| Crystal | System | Method | Remark | Isotropic hyperfine parameter a for ¹⁷O [MHz] | Anisotropic ¹⁷O hyperfine coupling constant b (A∥ = a + 2b) [MHz] | eQV_zz/h at the ¹⁷O nucleus [MHz] | Atomic spin population (Voronoi partitioning) [electrons] |
|---|---|---|---|---|---|---|---|
| m-HfO2 | Os on the Hf site, charge -3, spin 1/2, about C1 symmetry, nucleus: O with 2 Hf at 2.02 to 2.13 Å and 1 Os at 2.09 Å, 2.09 Å from the atom with the most spin | PBEsol on HSE06 geometries | this charge is never the stable one | 1.87 | -1.62 | -2.64 | 0.015 |